With HISS, we obtain for BaSrAu2Si4P6 (Pm) a speed of sound (longitudinal, polycrystalline) of 4.013 km s⁻¹, a speed of sound (shear waves, polycrystal) of 2.206 km s⁻¹ and an elastic-constant Debye temperature T_D of 257.9 K.
With PET-OMat-S (machine-learned potential), we obtain for HfNiCuIn (F-43m) a speed of sound (longitudinal, polycrystalline) of 4.282 km s⁻¹, a speed of sound (shear waves, polycrystal) of 2.156 km s⁻¹ and an elastic-constant Debye temperature T_D of 286.8 K.
With PET-OMAD-S (machine-learned potential), we obtain for BaSrAgBi (F-43m) a speed of sound (longitudinal, polycrystalline) of 2.854 km s⁻¹, a speed of sound (shear waves, polycrystal) of 1.609 km s⁻¹ and an elastic-constant Debye temperature T_D of 165.4 K.
Calculations on MgPt6Ag (Fm-3m) with PBEsol yield a speed of sound (longitudinal, polycrystalline) of 4.262 km s⁻¹, a speed of sound (shear waves, polycrystal) of 2.034 km s⁻¹ and an elastic-constant Debye temperature T_D of 275.1 K.
With GAM, we obtain for Hg3PbSe4 (P-43m) a speed of sound (longitudinal, polycrystalline) of 2.433 km s⁻¹, a speed of sound (shear waves, polycrystal) of 0.965 km s⁻¹ and an elastic-constant Debye temperature T_D of 99.21 K.
Calculations on Y2Co2RhSn (C2/m) with r2SCAN (remark: doubtful: it relaxed to a cell whose proportions differ from the given one's by over 8%) yield a speed of sound (longitudinal, polycrystalline) of 4.603 km s⁻¹, a speed of sound (shear waves, polycrystal) of 2.398 km s⁻¹ and an elastic-constant Debye temperature T_D of 302.4 K.
With PBEsol, we obtain for Ga5P4Sb (Imm2) a speed of sound (longitudinal, polycrystalline) of 5.520 km s⁻¹, a speed of sound (shear waves, polycrystal) of 3.223 km s⁻¹ and an elastic-constant Debye temperature T_D of 382.5 K.
Calculations on Mg4Se7O (R3) with PBEsol yield a speed of sound (longitudinal, polycrystalline) of 4.210 km s⁻¹, a speed of sound (shear waves, polycrystal) of 2.039 km s⁻¹ and an elastic-constant Debye temperature T_D of 249.3 K.
With PBEsol, we obtain for 3C-SiC (F-43m) a speed of sound (longitudinal, polycrystalline) of 12.10 km s⁻¹, a speed of sound (shear waves, polycrystal) of 7.630 km s⁻¹ and an elastic-constant Debye temperature T_D of 1147 K. In experiments on SiC (F-43m), the longitudinal speed of sound is 11.2 km/s (cubic) and the Debye temperature is 1200 K (3C, 300 K). In experiments on SiC (phase not stated), the transverse speed of sound is 7.74 km/s (ceramic, SiC-B grade, density 3.23 g/cm3).
With PBEsol, we obtain for Y2Ti3MnAl4C2 (Fmmm) (remark: not the ground state) a speed of sound (longitudinal, polycrystalline) of 6.822 km s⁻¹, a speed of sound (shear waves, polycrystal) of 3.926 km s⁻¹ and an elastic-constant Debye temperature T_D of 512.9 K.
Calculations on K2TiRuC6 (Fm-3m) with SevenNet-0 (machine-learned potential) yield a speed of sound (longitudinal, polycrystalline) of 7.117 km s⁻¹, a speed of sound (shear waves, polycrystal) of 3.371 km s⁻¹ and an elastic-constant Debye temperature T_D of 468.4 K.
Calculations on InGaAl3Sb5 (Imm2) with HSE06 yield a speed of sound (longitudinal, polycrystalline) of 4.443 km s⁻¹, a speed of sound (shear waves, polycrystal) of 2.546 km s⁻¹ and an elastic-constant Debye temperature T_D of 269.9 K.
With HSE06, we obtain for Ir6SiGe (I-42m) a speed of sound (longitudinal, polycrystalline) of 5.254 km s⁻¹, a speed of sound (shear waves, polycrystal) of 2.730 km s⁻¹ and an elastic-constant Debye temperature T_D of 379.2 K.
With r2SCAN, we obtain for Sc3HfAl2Rh6 (Immm) a speed of sound (longitudinal, polycrystalline) of 5.504 km s⁻¹, a speed of sound (shear waves, polycrystal) of 2.781 km s⁻¹ and an elastic-constant Debye temperature T_D of 372.1 K.
With PBEsol, we obtain for In2Ga3P4As (Imm2) a speed of sound (longitudinal, polycrystalline) of 5.233 km s⁻¹, a speed of sound (shear waves, polycrystal) of 2.966 km s⁻¹ and an elastic-constant Debye temperature T_D of 347.4 K.
Calculations on MgCdSc8Zr2 (I4/mmm) with PBEsol yield a speed of sound (longitudinal, polycrystalline) of 5.119 km s⁻¹, a speed of sound (shear waves, polycrystal) of 2.861 km s⁻¹ and an elastic-constant Debye temperature T_D of 335.0 K.